First-principles data

According to r2SCAN+rVV10, Pd₃Co₅ in R3m (spins ferromagnetic) (remark: doubtful: it includes the strain energy of another functional's geometry) has an E_form of 0.1 eV per atom. According to PBEsol, Ga₃Au₄La in P4/mmm has an E_form of -0.5 eV per atom. At the MACE-MPA-0 (machine-learned potential) level, FeRuTiGe in F4̄3m shows an E_form of -0.5 eV per atom. According to r2SCAN, SnMg₈Si₃O₁₆ in Pm has an E_form of -2.9 eV per atom.